{"compound": "CaCdBr4", "space_group": "P2/m", "system": "isolated sheet, 2 ML", "method": "r2SCAN+D3(BJ)-ATM", "electron affinity [eV]": 3.85}
{"compound": "Cd6SSe5", "space_group": "Cm", "system": "neutral selenium-site vacancy (V_Se) (site 5 of 5), simulation box of 24 atoms", "method": "r2SCAN", "mean radial displacement of the defect's first coordination shell (positive outward) [Å]": -0.224, "largest host-atom relaxation distance [Å]": 0.931}
{"compound": "Mg3Cd", "space_group": "P63/mmc", "system": "(0001) face, film 10.1 angstroms in thickness", "method": "r2SCAN", "remark": "doubtful: it includes the strain energy of another functional's geometry", "surface energy [J m-2]": 0.59}
{"compound": "carbon (C)", "space_group": "Fd-3m", "system": "(111) face, H-passivated thin film, t = 22.6 Å", "method": "MACE-MPA-0+D3(BJ) (machine-learned potential)", "excess energy per unit surface area vs. the bulk and free H2 molecules [J m-2]": -1.577}